Computed values

one Ne atom on free-standing pristine monolayer 1H-MoSe2 by RPBE-D3(0) on r²SCAN+rVV10 geometries (remark: r2SCAN+rVV10 missed its lab check on the few such cases measured; partly strain, at r2SCAN+rVV10's lattice constant) → potential energy at the permeation saddle point relative to infinite gas–sheet separation 7.28 eV, permeation barrier height E(TS) − E(physisorbed) 7.32 eV, activation energy Ea from the in-pore minimum to the highest point of the crossing path 0.166 eV